Simulation summary

vacancy-ordered double perovskite rubidium hexabromoplatinate (keeping the Rb2SeBr6 lattice) was studied in MACE-MPA-0 (machine-learned potential), where its arithmetic mean of the Voigt and Reuss shear moduli equals 6.23 GPa, its Young's modulus E in the Hill approximation equals 15.84 GPa, its single-crystal elastic constant C11 equals 23.11 GPa, its single-crystal elastic constant C12 equals 5.77 GPa, its single-crystal elastic constant C44 equals 4.98 GPa and its Hill-averaged Poisson ratio equals 0.271.

Within PBE, bismuth antimonide (#194) is found to have an arithmetic mean of the Voigt and Reuss shear moduli of 16.46 GPa, a Young's modulus E in the Hill approximation of 44.33 GPa and a relative total energy (R3m phase taken as zero) of 96.48 meV atom⁻¹.

CrTaC2 (#123) (keeping the VTaC2 lattice) was studied in PET-OMat-S (machine-learned potential), where its arithmetic mean of the Voigt and Reuss shear moduli equals 154.9 GPa, its Young's modulus E in the Hill approximation equals 382.7 GPa, its single-crystal elastic constant C11 equals 441.7 GPa, its single-crystal elastic constant C12 equals 188.0 GPa, its single-crystal elastic constant C13 equals 93.63 GPa and its single-crystal elastic constant C33 equals 533.3 GPa.

CaPbS2 (R-3m) was studied in SevenNet-0 (machine-learned potential), where its arithmetic mean of the Voigt and Reuss shear moduli equals 27.51 GPa, its Young's modulus E in the Hill approximation equals 70.54 GPa, its single-crystal elastic constant C11 equals 87.22 GPa, its single-crystal elastic constant C12 equals 32.12 GPa, its single-crystal elastic constant C13 equals 40.39 GPa and its single-crystal elastic constant C33 equals 85.32 GPa.

Hf2ZrNbN4 (#65) was studied in PET-OMAD-S (machine-learned potential), where its arithmetic mean of the Voigt and Reuss shear moduli equals 141.4 GPa, its Young's modulus E in the Hill approximation equals 358.7 GPa, its Hill-averaged Poisson ratio equals 0.269, its longitudinal sound velocity vl (polycrystalline) equals 6.368 km/s, its isotropic aggregate VS equals 3.582 km/s and its Debye temperature derived from elastic moduli equals 529.6 K.

Within PET-OMAD-S (machine-learned potential), YInN2 (#123) (P = 3 GPa) is found to have an arithmetic mean of the Voigt and Reuss shear moduli of 105.3 GPa, a Young's modulus E in the Hill approximation of 262.9 GPa, a single-crystal elastic constant C11 of 324.1 GPa, a single-crystal elastic constant C12 of 97.18 GPa, a single-crystal elastic constant C13 of 101.0 GPa and a single-crystal elastic constant C33 of 317.6 GPa.

Ag5CuSn2 (#25) was studied in PET-MAD-S 1.6 (machine-learned potential), where its arithmetic mean of the Voigt and Reuss shear moduli equals 21.83 GPa and its Young's modulus E in the Hill approximation equals 60.22 GPa.

Within PET-OMat-S (machine-learned potential), LiMg2 (P63/mmc) is found to have an arithmetic mean of the Voigt and Reuss shear moduli of 17.24 GPa, a Young's modulus E in the Hill approximation of 42.60 GPa and a relative total energy (P-3m1 phase taken as zero) of -11.60 meV atom⁻¹.